First-principles data

Q: What does hybrid DFT (HSE06) give for MoTaW2 (Immm)?
A: The D(E) averaged from about 0.2 eV below to about 0.2 eV above E_F is 0.322 states/eV per atom and the ⟨v_F⟩ is 8.646 10⁵ m/s.

Task: estimate the DFT (PBEsol) result for a niobium dopant on a scandium site (NbSc) (site 2 of 3) in RhRu4Sc5 (P4/mmm) (substitution level 1/20).
Answer: substitution energy E_sub -0.49 eV

Task: estimate the hybrid DFT (HSE06) result for the (010) surface of La3Ni2Si3 (Cmcm) (10.9 Å film).
Answer: D(E) averaged from about 0.2 eV below to about 0.2 eV above E_F 0.402 states/eV per atom

Task: estimate the PET-OMAD-S (machine-learned potential) result for Ge6Ta2Ti (C222).
Answer: enthalpy of formation -0.39 eV per atom